DFT (PBEsol) predicts that a (11-20)-oriented surface of Au4BaLa in #191 (4.8 Å thick) (remark: doubtful) has a density of states within about 0.2 eV of the Fermi level of 0.451 states/eV per atom.